Calculated properties

Within rVV10, Mn2CoO6 (P-31m) (remark: doubtful) is found to have an elastic constant C44 of 9.23 GPa and a Poisson's ratio (Hill average) of 0.278.
the Ti-Fe compound Ti2Fe (I4/mmm, no. 139) was studied in EAM (force field) (remark: doubtful: it relaxed to a cell whose proportions differ from the given one's by over 8%), where its elastic constant C44 equals 84.00 GPa, its Poisson's ratio (Hill average) equals 0.357, its longitudinal speed of sound in a polycrystal equals 5.732 km/s, its transverse speed of sound in a polycrystal equals 2.699 km/s and its elastic Debye temperature equals 365.8 K.
Within DFT (PBEsol), the Ti-Ru-Rh-Al compound TiRu3RhAl3 (P4mm, no. 99) is found to have an elastic constant C44 of 109.0 GPa, a Poisson's ratio (Hill average) of 0.280, a longitudinal speed of sound in a polycrystal of 6.706 km/s, a transverse speed of sound in a polycrystal of 3.705 km/s and an elastic Debye temperature of 516.7 K.
the iron aluminum germanide Fe3AlGe (R-3m, no. 166) was studied in MACE-MPA-0 (machine-learned potential), where its elastic constant C44 equals 46.56 GPa, its Poisson's ratio (Hill average) equals 0.283, its longitudinal speed of sound in a polycrystal equals 5.310 km/s, its transverse speed of sound in a polycrystal equals 2.922 km/s and its elastic Debye temperature equals 408.9 K.
the zirconium tantalum tungsten carbide ZrTa2WC4 (R3m, no. 160) was studied in MACE-MPA-0 (machine-learned potential), where its elastic constant C44 equals 223.5 GPa, its Poisson's ratio (Hill average) equals 0.273, its longitudinal speed of sound in a polycrystal equals 6.968 km/s, its transverse speed of sound in a polycrystal equals 3.895 km/s and its elastic Debye temperature equals 574.1 K.
the osmium thallium oxide OsTlO3 (R-3, no. 148) was studied in SevenNet-l3i5 (machine-learned potential), where its elastic constant C44 equals 7.42 GPa, its Poisson's ratio (Hill average) equals 0.321, its longitudinal speed of sound in a polycrystal equals 2.458 km/s, its transverse speed of sound in a polycrystal equals 1.262 km/s and its elastic Debye temperature equals 160.0 K.
Within SevenNet-0 (machine-learned potential), Mg6SSe5 (P31m, no. 157) is found to have an elastic constant C44 of 16.07 GPa, a highest zone-centre vibration of the computed cell of 297.0 cm⁻¹, a Poisson's ratio (Hill average) of 0.333, a longitudinal speed of sound in a polycrystal of 4.831 km/s, a transverse speed of sound in a polycrystal of 2.420 km/s and an elastic Debye temperature of 271.6 K.
Within PET-OMAD-S (machine-learned potential), the Ti-Cu-Al compound TiCu3Al2 (P63/mmc, no. 194) is found to have an elastic constant C44 of 39.66 GPa, a Poisson's ratio (Hill average) of 0.322, a longitudinal speed of sound in a polycrystal of 5.621 km/s, a transverse speed of sound in a polycrystal of 2.879 km/s and an elastic Debye temperature of 404.9 K.
PtPd4Cu4 (I4/mmm) was studied in EAM (force field), where its elastic constant C44 equals 76.70 GPa, its Poisson's ratio (Hill average) equals 0.360, its longitudinal speed of sound in a polycrystal equals 4.224 km/s, its transverse speed of sound in a polycrystal equals 1.976 km/s and its elastic Debye temperature equals 278.9 K.
the cesium potassium bromide CsK2Br3 (I4/mmm, no. 139) was studied in HSE06 hybrid DFT, where its elastic constant C44 equals 4.27 GPa, its Poisson's ratio (Hill average) equals 0.279, its longitudinal speed of sound in a polycrystal equals 2.665 km/s, its transverse speed of sound in a polycrystal equals 1.476 km/s and its elastic Debye temperature equals 140.9 K.
Ag3TaSSe3 (R3m, no. 160) was studied in PET-OMat-S+D3(BJ) (machine-learned potential), where its elastic constant C44 equals 14.73 GPa, its Poisson's ratio (Hill average) equals 0.333, its longitudinal speed of sound in a polycrystal equals 2.553 km/s, its transverse speed of sound in a polycrystal equals 1.278 km/s and its elastic Debye temperature equals 140.8 K.
Ta4Nb5 (P-3m1) was studied in PET-OMat-S (machine-learned potential), where its elastic constant C44 equals 27.67 GPa, its Poisson's ratio (Hill average) equals 0.452, its longitudinal speed of sound in a polycrystal equals 4.069 km/s, its transverse speed of sound in a polycrystal equals 1.206 km/s and its elastic Debye temperature equals 155.4 K.
Within r2SCAN meta-GGA, Al7P4Sb3 (R3, no. 146) is found to have an elastic constant C44 of 37.78 GPa, a Poisson's ratio (Hill average) of 0.257, a Vickers hardness (empirical estimate) of 6.408 GPa, a longitudinal speed of sound in a polycrystal of 6.212 km/s, a transverse speed of sound in a polycrystal of 3.553 km/s and an elastic Debye temperature of 407.9 K.
Within SevenNet-0 (machine-learned potential), the Li-Cu-Zn compound LiCu4Zn4 (I4/mmm, no. 139) is found to have an elastic constant C44 of 21.32 GPa, a highest zone-centre vibration of the computed cell of 311.8 cm⁻¹, a Poisson's ratio (Hill average) of 0.414, a longitudinal speed of sound in a polycrystal of 3.668 km/s, a transverse speed of sound in a polycrystal of 1.403 km/s and an elastic Debye temperature of 201.6 K.
Within PET-OMAD-S (machine-learned potential), the magnesium cadmium mercury telluride Mg2CdHgTe4 (I-4, no. 82) is found to have an elastic constant C44 of 14.65 GPa, a Poisson's ratio (Hill average) of 0.382, a longitudinal speed of sound in a polycrystal of 3.071 km/s, a transverse speed of sound in a polycrystal of 1.344 km/s and an elastic Debye temperature of 139.7 K.
the yttrium scandium antimonide YSc2Sb3 (I4/mmm, no. 139) was studied in SevenNet-0 (machine-learned potential), where its elastic constant C44 equals 7.97 GPa, its Poisson's ratio (Hill average) equals 0.362, its longitudinal speed of sound in a polycrystal equals 3.798 km/s, its transverse speed of sound in a polycrystal equals 1.765 km/s and its elastic Debye temperature equals 196.1 K.